First-principles data

DFT (LDA) run on InPN2 (space group No. 156), nanosheet, 1-layer (remark: doubtful) finished: electron work function = 4.50 eV